Computed values

compound, symmetry, case, functional, remark, result
monoclinic HfO₂, -, "Sn_Hf–Lu_Hf pair, charge 0, spin 1/2, about C1 symmetry, nucleus: O with 3 Hf at 2.05 to 2.13 Å, 2.76 Å from the atom with the most spin", r2SCAN on HSE06 geometries, in a test radical the isotropic part was over 25% off the all-electron value, ¹⁷O A_iso -4.42 MHz; anisotropic ¹⁷O hyperfine coupling constant b (A∥ = a + 2b) -5.14 MHz
alpha-Al2O3, R-3c, "Mg on Al's site next to Y on Al's site, charge +2, spin 3/2, about C1 symmetry, nucleus: O with 4 Al at 1.88 to 2.06 Å, 2.43 Å from the atom with the most spin", HSE06, -, ¹⁷O A_iso -8.70 MHz; anisotropic ¹⁷O hyperfine coupling constant b (A∥ = a + 2b) -10.7 MHz; ¹⁷O quadrupolar coupling constant CQ -1.59 MHz; EFG asymmetry parameter η 0.74; local spin population from Voronoi analysis 0.187 electrons; site-projected net spin of s character (PAW sphere) 0.005 electrons
monoclinic ZrO₂, P2₁/c, "Hᵢ–Si_Zr pair, charge 0, spin 1/2, about C1 symmetry, nucleus: O with 3 Zr at 2.10 to 2.20 Å, 2.63 Å from the atom with the most spin", r2SCAN on HSE06 geometries, this charge is never the stable one; in a test radical the isotropic part was over 25% off the all-electron value, ¹⁷O A_iso -23.3 MHz; anisotropic ¹⁷O hyperfine coupling constant b (A∥ = a + 2b) -4.11 MHz